Calculated properties

According to HSE06 + spin-orbit coupling, holes in Mg3PtO2(BO3)2 (C2/m) has a thermopower S with 1e+18 carriers/cm³ at 300 K of 667 μV/K, a thermopower S with 1e+19 carriers/cm³ at 300 K of 471 μV/K, a thermopower S with 1e+20 carriers/cm³ at 300 K of 289 μV/K and a thermopower S with 1e+21 carriers/cm³ at 300 K of 142 μV/K. According to r2SCAN+rVV10, triclinic FeMo₂O₁₀ (P-1, no. 2) has a hole effective mass along c of 4.6 m_e and a mh* (23° from b*) of 32 m_e. At the r2SCAN + spin-orbit coupling level, tetragonal RhCoAs (P4/nmm, no. 129) shows an orbital moment μL of Co for spins parallel to [0 1 0.07] of 0.039 μ_B, an orbital moment μL of Rh for spins parallel to [0 1 0.07] of 0.010 μ_B and an orbital moment μL of Rh for spins parallel to [0 −0.18 1] of 0.011 μ_B. At the r2SCAN level, the neutral V_Si defect in orthorhombic MgCu₂SiS₄ (Pmn2₁, no. 31) (at the Si-rich extreme) (remark: ends as Cu on Si's site beside a vacancy of Cu) shows an E_form of 3.67 eV.